Ga3Al2P2Sb3 (space group Cm), constrained to the Ga3Al2As2Sb3 lattice by WC → calculated smallest direct gap 0.225 eV